Simulation summary

PBEsol+D3(BJ) run on monoclinic CsRbCu2BrCl3 (Cm) finished: energy of formation = -1.43 eV per atom
rSCAN run on tetragonal TaNbPdNi (P4mm) finished: energy of formation = -0.26 eV per atom